DFT results

When Yb₄AgPt₃Sb₄ (P4̄3m, cubic) is calculated with PET-OMat-S (machine-learned potential), the shear modulus (Hill average) is 36.47 GPa, the Young's modulus (Hill average) is 96.55 GPa, the highest zone-centre vibration of the computed cell is 156.7 cm⁻¹, the energy of mixing from YbPtSb and YbAgSb in the F-43m structure is -8.589 meV/atom, the Poisson's ratio (Hill average) is 0.324 and the longitudinal speed of sound in a polycrystal is 3.587 km/s.
When HfZrZnIn (P4mm, tetragonal) (lattice fixed to that of HfTiZnIn) is calculated with HSE03, the calculated band gap is 0.00 eV.
We ran GGA-PBEsol on In₃GaP₃As (Pm, monoclinic) ((001) plane strained biaxially by -2.25%) and found that its energy relative to the unstrained cell is 10.41 meV/atom and its mean in-plane stress, positive in tension is -3.042 GPa.
We ran HSE on Cd3HgS4 (Cmmm) and found that its volume is 20.7 Å³ per atom.
When TiHfGaAl (Pmmm, orthorhombic) is calculated with TPSS, the volume is 16.9 Å³ per atom.
When Ba₂ZrPbO₆ (Fm3̄m, cubic) is calculated with r²SCAN (remark: doubtful: the cell and its end members may not have kept one structure), the energy of mixing from BaZrO3 and BaPbO3 in the Pm-3m structure is -16.77 meV/atom.
When Sr2ZrTiO6 (C2/m) (+1.6% biaxial strain in the (001) plane, other dimensions held) is calculated with GGA-PBEsol, the static dielectric constant is 168.7.
We ran r²SCAN on ScNiGa (P6₃/mmc, hexagonal) and found that its resistivity times mean free path, ρλ (along c) is 7.992 10⁻¹⁶ Ω m².
We ran r2SCAN+D3(BJ)-ATM+SOC on CsAg₂I₃ (Immm, orthorhombic) and found that its formation energy is -0.95 eV per atom.
We ran r²SCAN on Cs₂OsO₂F₄ (C2/m, monoclinic) (+1.2% uniaxial strain parallel to [001]) (remark: without LO-TO splitting) and found that its highest zone-center phonon is 948 cm⁻¹.
We ran AM05 on rutile tin dioxide (P4₂/mnm, tetragonal) (sheared by +3% between the [001] and [110] axes) and found that its calculated band gap is 0.92 eV. In experiments on SnO2 (P42/mnm), the band gap is 3.6 eV (n-type).
When CsRbLa2O4 (P-6m2) (+3% biaxial strain in the (0001) plane) is calculated with GGA-PBEsol, the lowest optical phonon at the zone centre (negative if imaginary) is 32.63 cm⁻¹, the mean electronic relative permittivity is 4.056, the long-wavelength refractive index (mean over directions) is 2.014 and the birefringence (extraordinary less ordinary index) is -0.141.